(C12H14N2)Cl2 (P-1, triclinic) | r2SCAN+rVV10 | density-of-states mass of conduction electrons 2.3 m₀ | effective density of states at the conduction band edge at 300 K 8.9e+19 per cm³ | energy offset of the second conduction band from the first 0.78 eV | effective mass of a hole (m*h) 7.2 m₀ | DOS effective mass m*_DOS (holes) 10 m₀ | Nv at 300 K 7.9e+20 per cm³
RbMoBr3Cl3 (Cm, monoclinic) | r2SCAN+U+rVV10 | occupied Cl 3p band centre relative to the VBM -2.18 eV
V2RhIr (Amm2, orthorhombic) | DFT-r2SCAN | enthalpy of formation -0.5 eV per atom
TaAl2 (Pnma, orthorhombic) | DFT-r2SCAN | mean ε2 over 800–2500 nm (interband only, no Drude term) 28
Na2Zn2O3 (P2_1/c, monoclinic) | DFT-r2SCAN | Zn 3d PDOS per atom integrated over occupied states 9.9 | occupied Zn 3d band centre relative to the VBM -4.82 eV | O 2p PDOS per atom integrated over occupied states 5.4 | occupied O 2p band centre relative to the VBM -2.34 eV
CaAg2InS4 (I-42m, tetragonal) | DFT-r2SCAN | Ag 4d PDOS per atom integrated over occupied states 9.7 | silver 4d band centre (filled states only, Fermi level at zero) -4.17 eV | In 5s PDOS per atom integrated over occupied states 1.0 | indium 5s band centre (filled states only, Fermi level at zero) -6.93 eV | In 5p PDOS per atom integrated over occupied states 1.6 | S 3p PDOS per atom integrated over occupied states 4.9
La3YBi2 (P-4m2, tetragonal) | r2SCAN+rVV10 | principal component of the electric field gradient at the yttrium site -4.89 ×10²¹ V/m² | ηQ(Y) 0.00 | principal component of the electric field gradient at the bismuth site -8.16 ×10²¹ V/m² | ηQ(Bi) 0.07 | modulus of the bismuth nuclear quadrupole coupling e²Qq/h 83.3 MHz | highest zero-field quadrupole resonance frequency of the Bi nuclei 13.9 MHz
(SF3)(BF4) (Pnma) | r2SCAN+rVV10 | computed electronic band gap 6.0 eV